1. YZrAl4 [#216]: r2SCAN reflectivity (450 nm) 56 %, reflectivity (550 nm) 60 %, reflectivity (633 nm) 60 %, reflectivity (650 nm) 59 %
2. Sc2ZrPd4Si4 [#71]: r2SCAN reflectivity (450 nm) 46 %, reflectivity (550 nm) 48 %, reflectivity (633 nm) 50 %, reflectivity (650 nm) 50 %
3. ZrCoPtIn [#216]: r2SCAN reflectivity (450 nm) 47 %, reflectivity (550 nm) 48 %, reflectivity (633 nm) 46 %, reflectivity (650 nm) 46 %
4. MgIn4Ga [#47]: r2SCAN reflectivity (450 nm) 86 %, reflectivity (550 nm) 86 %, reflectivity (633 nm) 87 %, reflectivity (650 nm) 87 %
5. MgPd2As [#63]: r2SCAN reflectivity (450 nm) 44 %, reflectivity (550 nm) 49 %, reflectivity (633 nm) 55 %, reflectivity (650 nm) 56 %
6. Zr2CoAl3 [#194]: r2SCAN reflectivity (450 nm) 50 %, reflectivity (550 nm) 53 %, reflectivity (633 nm) 52 %, reflectivity (650 nm) 52 %
7. Ba2CaAu4Ga3 [#115]: r2SCAN reflectivity (450 nm) 58 %, reflectivity (550 nm) 58 %, reflectivity (633 nm) 60 %, reflectivity (650 nm) 60 %
8. ZrFe4Al [#216]: r2SCAN reflectivity (450 nm) 50 %, reflectivity (550 nm) 57 %, reflectivity (633 nm) 57 %, reflectivity (650 nm) 56 %
9. MnCu4Au5 [P4/mmm]: r2SCAN reflectivity (450 nm) 54 %, reflectivity (550 nm) 64 %, reflectivity (633 nm) 73 %, reflectivity (650 nm) 75 %
10. Hf2NbNi [P4/mmm]: r2SCAN reflectivity (450 nm) 50 %, reflectivity (550 nm) 62 %, reflectivity (633 nm) 68 %, reflectivity (650 nm) 69 %
11. Zn3Al2 [#166]: r2SCAN reflectivity (450 nm) 89 %, reflectivity (550 nm) 87 %, reflectivity (633 nm) 84 %, reflectivity (650 nm) 83 %
12. SrCaGa2Sn2 [#194]: r2SCAN reflectivity (450 nm) 54 %, reflectivity (550 nm) 52 %, reflectivity (633 nm) 51 %, reflectivity (650 nm) 51 %
13. Fe3RhO [#221]: r2SCAN reflectivity (450 nm) 64 %, reflectivity (550 nm) 52 %, reflectivity (633 nm) 55 %, reflectivity (650 nm) 55 %
14. InGa4Al [#12]: r2SCAN reflectivity (450 nm) 76 %, reflectivity (550 nm) 76 %, reflectivity (633 nm) 77 %, reflectivity (650 nm) 77 %
15. V4GaC2As [P-6m2]: r2SCAN reflectivity (450 nm) 46 %, reflectivity (550 nm) 56 %, reflectivity (633 nm) 52 %, reflectivity (650 nm) 52 %
16. RhSn3 [#64]: r2SCAN reflectivity (450 nm) 58 %, reflectivity (550 nm) 60 %, reflectivity (633 nm) 60 %, reflectivity (650 nm) 59 %